Q: What does r²SCAN+rVV10 give for a shorted capacitor of wurtzite AlN (0001) between CoAl(110) electrodes (8 cation planes thick, CsCl-type CoAl strained to fit the film, abrupt single-domain model, polarized from bottom to top, with one N vacancy in the outermost layer at the bottom interface, one per 42 Å², neutral cell) (remark: not checked against measurements)?
A: The uncorrected vacancy formation energy referenced to N2 at 0 K is 3.12 eV, the Bader electron transfer from the defect to the bottom electrode atoms is 1.14 and the defect-induced Bader electron gain of the top electrode's own atoms is 0.06.

Q: What does RPBE on r²SCAN+rVV10 geometries give for a shorted capacitor of wurtzite Al0.67Sc0.33N (0001) between Mo(110) electrodes (8 cation planes thick, ordered alloy with zigzag chains of the rarer cation, bcc Mo strained to fit the film, abrupt single-domain model, polarized from bottom to top, with one N vacancy in the layer of cation plane 5 from the bottom, one per 83 Å², neutral cell) (remark: not checked against measurements)?
A: The uncorrected vacancy formation energy referenced to N2 at 0 K is 3.68 eV.